Crystal  Symmetry  Functional  Result
KBaInBr6  P-31c  r2SCAN+rVV10  In 5p electron count per atom (filled states) 1.5; Br 4p electron count per atom (filled states) 5.6; band center ε_4p − E_VBM of occupied Br states -1.09 eV
RbGaCr2O8  C2/m  DFT (r2SCAN)  Rb 4p electron count per atom (filled states) 6.0; band center ε_4p − E_VBM of occupied Rb states -7.96 eV; Ga 4s electron count per atom (filled states) 0.4; band center ε_4s − E_VBM of occupied Ga states -6.29 eV; Ga 4p electron count per atom (filled states) 0.7; band center ε_4p − E_VBM of occupied Ga states -4.34 eV
Tl5SbSe6  C2/m  r2SCAN+rVV10  Tl 6s electron count per atom (filled states) 1.6; thallium 6s band centre (filled states only, Fermi level at zero) -5.34 eV; Tl 6p electron count per atom (filled states) 1.2; Sb 5s electron count per atom (filled states) 1.9; antimony 5s band centre (filled states only, Fermi level at zero) -8.32 eV; Sb 5p electron count per atom (filled states) 2.4
C12H12Br4O2  C2/c  r2SCAN+rVV10  C 2p electron count per atom (filled states) 2.7; band center ε_2p − E_VBM of occupied C states -5.21 eV; H 1s electron count per atom (filled states) 0.7; band center ε_1s − E_VBM of occupied H states -5.55 eV; O 2p electron count per atom (filled states) 4.3; band center ε_2p − E_VBM of occupied O states -3.62 eV
Li2CaTa2O7  Cmcm  DFT (r2SCAN)  Ta 5d electron count per atom (filled states) 2.4; band center ε_5d − E_VBM of occupied Ta states -3.58 eV; O 2p electron count per atom (filled states) 5.0; band center ε_2p − E_VBM of occupied O states -2.06 eV
Ca2LaPd  Cmcm  DFT (r2SCAN)  La 5d electron count per atom (filled states) 2.5; lanthanum 5d band centre (filled states only, Fermi level at zero) -1.32 eV; La 4f electron count per atom (filled states) 0.1; lanthanum 4f band centre (filled states only, Fermi level at zero) -2.13 eV; Pd 4d electron count per atom (filled states) 9.4; palladium 4d band centre (filled states only, Fermi level at zero) -3.40 eV
La11In9Al4  Cmmm  DFT (r2SCAN)  La 5d electron count per atom (filled states) 2.2; lanthanum 5d band centre (filled states only, Fermi level at zero) -1.63 eV; La 4f electron count per atom (filled states) 0.1; lanthanum 4f band centre (filled states only, Fermi level at zero) -0.96 eV; In 5s electron count per atom (filled states) 1.1; indium 5s band centre (filled states only, Fermi level at zero) -5.44 eV
C11H10Br2O2  P-1  r2SCAN+rVV10  C 2p electron count per atom (filled states) 2.7; band center ε_2p − E_VBM of occupied C states -4.51 eV; H 1s electron count per atom (filled states) 0.7; band center ε_1s − E_VBM of occupied H states -4.97 eV; O 2p electron count per atom (filled states) 4.5; band center ε_2p − E_VBM of occupied O states -3.69 eV